Computed values

Calculations on a surface Al atom (bonded to 5 O, and to O of the adsorbate; 1.6 Å below the adsorbate-free surface's top heavy atom) beside intact adsorbed EtOH on hydroxylated (11̄02)-oriented α-Al₂O₃ slab with 4.1 singly coordinated and 4.1 bridging OH groups per nm² (at a coverage of 0.82/nm²) with HSE06 ΔSCF on r2SCAN+rVV10 geometries yield a XPS chemical shift of Al 2p3/2 from the substrate component of 0.29 eV.